Crystal; Space group; Method; Bulk modulus B [GPa]
LaHo3S6; P21/m; r2SCAN; 78
Ta2VTe6; C2/m; r²SCAN+rVV10; 29
La3Au4In2; C2/m; r2SCAN; 76
Ca3Ni3PdO8; R-3m; r²SCAN+U; 142
NaCa4(BO3)3; Ama2; r2SCAN; 98
Ti4NbIr3; Pmmm; r2SCAN; 212
Y6Bi3TeSe2; C2/m; r²SCAN+rVV10; 68
RbNaMo3O10; Pnma; r2SCAN; 38
Ti4GeC2As; P-6m2; r2SCAN; 172
Mg2NiPdAs2; Ibam; r2SCAN; 94
Sr2RhInN; P4/mmm; r2SCAN; 64
Na2SiO2(OH)2·5H2O; P21; r²SCAN+rVV10; 38
SrMg4In15; P4/mmm; r2SCAN; 44
BaSrPdGa; R3m; r²SCAN+rVV10; 20
TiV2Mo3B4; Amm2; r2SCAN; 285
Y2AgZn2; C2/m; r2SCAN; 71